First-principles data

Hf3In5 (Cmmm, no. 65) was studied in HSE06, where its calculated band gap equals 0.00 eV.